Computed values

[HSE] monoclinic Pb2CdO2I2 (C2/m, #12), freestanding sheet, thickness of 2 layers: EA = 2.96 eV
[HSE] monoclinic MgRh2PdB (P2/m, #10), substitutional Au on the Pd site (Au(Pd)), 1-in-6 replacement (remark: doubtful: it includes the strain energy of another functional's geometry): energy of substitution = 0.46 eV
[GGA-PBEsol] orthorhombic La2Pd4InAl3 (C222, #21), substitutional Fe on the Al site (Fe(Al)) (5-fold site), 1-in-9 replacement: electronic DOS in a window of about ±0.4 eV centered on the Fermi energy = 0.706 states/eV per atom, spin polarization near EF = -8.39 %, total magnetic moment per cell = 2.458 μB, largest single-site spin moment (m_max) = 2.725 μB
[r²SCAN] NbCo2Ni (R-3m), (0001) surface, 18.5 Å film: E_vac − EF = 4.95 eV
[PET-OMAD-S (machine-learned potential)] trigonal Ti3VC2Sb2 (P3m1, #156): elastic tensor component C44 = 97.92 GPa, Poisson's ratio (Voigt–Reuss–Hill average) = 0.272, longitudinal sound velocity vl (polycrystalline) = 6.163 km s⁻¹, transverse elastic wave velocity in the polycrystal = 3.449 km s⁻¹, Debye characteristic temperature from elastic data = 472.6 K
[r2SCAN+D3(BJ)-ATM] hexagonal ScAuIn (P6_3/mmc, #194), (10-10)-oriented surface, d_slab = 8.3 Å: electronic DOS in a window of about ±0.2 eV centered on the Fermi energy = 0.592 states/eV per atom
[HSE06+D3(BJ)] monoclinic VSn2Se6 (C2/m, #12): net spin moment = 0.12 μB per atom
[GGA-PBEsol] monoclinic Sc4GeBiTe2 (P2/m, #10): volume = 23.9 Å^3/atom
[GGA-PBEsol] monoclinic Ti2Te (C2/m, #12), (001)-oriented surface, d_slab = 9.4 Å: E_vac − EF = 3.75 eV
[r²SCAN] KTlCdSiS4 (I222): orientationally averaged effective hole mass (harmonic average) = 1.409 m0
[optPBE-vdW] monoclinic TaWMoSe6 (Cm, #8), neutral Se vacancy (V(Se)) (site 4 of 6), calculated in a cell of 27 atoms: electronic DOS in a window of about ±0.4 eV centered on the Fermi energy = 0.412 states/eV per atom
[GGA-PBEsol] monoclinic Ta3Si5C8 (Pm, #6), neutral Si vacancy (V(Si)) (site 4 of 5), calculated in a cell of 32 atoms: electronic DOS in a window of about ±0.4 eV centered on the Fermi energy = 0.232 states/eV per atom
[HSE] monoclinic Sr2ZnGeN (P2_1/m, #11), (010)-oriented surface, d_slab = 5.6 Å (remark: doubtful: it includes the strain energy of another functional's geometry): γ_surf = 0.86 J/m2
[r2SCAN+D3(BJ)] orthorhombic Ag2SiTeSe2 (Imm2, #44): volume = 26.2 Å^3/atom
[LDA] trigonal In3AlAs2Sb2 (P3m1, #156), (11-20)-oriented surface, d_slab = 10.9 Å (remark: doubtful: it includes the strain energy of another functional's geometry): γ_surf = 0.43 J/m2
[r²SCAN] trigonal Si5C (P-3m1, #164), neutral C vacancy (V(C)), in the silicon-rich limit, using a cell of 36 atoms: defect formation enthalpy ΔHf = 1.52 eV
[r²SCAN] YNiSiN (P4/nmm), (100) surface, 9.0 Å film: E_vac − EF = 3.60 eV
[LDA] tetragonal ZnCdSn2Sb4 (I-4, #82): transverse elastic wave velocity in the polycrystal = 1.993 km s⁻¹, Debye characteristic temperature from elastic data = 209.4 K
[r²SCAN] tetragonal TiIr8 (I4/mmm, #139), (110)-oriented surface, d_slab = 5.7 Å: γ_surf = 2.91 J/m2
[r²SCAN] triclinic Ba2Ca4AlPb (P-1, #2): volume = 40.4 Å^3/atom
[r²SCAN] tetragonal SrMg2H6 (P4/mmm, #123): lattice parameter a = 3.782 Å, c lattice constant = 7.983 Å
[GGA-PBEsol] trigonal BaCo2F6 (P-31m, #162): Voigt–Reuss–Hill shear modulus = 17.44 GPa, polycrystalline Young's modulus (Hill) = 48.18 GPa, elastic tensor component C11 = 82.44 GPa, elastic tensor component C12 = 56.10 GPa, elastic tensor component C13 = 59.88 GPa, elastic tensor component C33 = 92.56 GPa
[HSE] orthorhombic Rb2AgNbSe4 (Fddd, #70): calculated lowest direct band-gap energy E_dir = 2.669 eV
[HSE] SrAg2SiSSe3 (P1), neutral Se vacancy (site 1 of 3), 32-atom cell: calculated largest eigenvalue gap in the neighborhood of the Fermi level = 1.908 eV, calculated E_LUMO − E_HOMO = 1.908 eV
[r2SCAN+D3(BJ)-ATM] tetragonal hafnium germanate (I4_1/amd, #141), (100)-oriented surface, d_slab = 10.0 Å: EA = 3.57 eV
[r2SCAN+SOC] trigonal RhCu3Al6 (P3m1, #156), substitutional Sn on the Al site (Sn(Al)) (site 1 of 6), 1-in-18 replacement: electronic DOS in a window of about ±0.4 eV centered on the Fermi energy = 0.199 states/eV per atom
[r2SCAN+rVV10+SOC] triclinic SnGe4Si (P1, #1), substitutional Pb on the Sn site (Pb(Sn)) (next to 2 Ge and 2 Si), 1-in-4 replacement (remark: doubtful: it includes the strain energy of another functional's geometry): energy of substitution = 0.64 eV
[PBEsol+DMFT] cubic Na2LiRhH6 (Fm-3m, #225): max. long-lived d moment (PM state) = 0.000 μB, maximum equal-time d-shell moment = 1.046 μB
[r²SCAN] tetragonal Sr2Pt3AuSi4 (P-4m2, #115): lattice parameter a = 4.337 Å, c lattice constant = 9.929 Å
[GGA-PBEsol] trigonal Pd6NiAu2Sn6 (P3m1, #156): electronic DOS in a window of about ±0.4 eV centered on the Fermi energy = 0.399 states/eV per atom
[LDA] hexagonal Sc4SnC2Se (P-6m2, #187): electronic DOS in a window of about ±0.4 eV centered on the Fermi energy = 0.266 states/eV per atom
[r²SCAN] cubic Sc4C3 (I-43d, #220): lattice parameter a = 7.203 Å; vs measured: a = 7.207 Å (cubic, anti-Th3P4 type, carbon-rich side, in equilibrium with higher carbide, diffraction)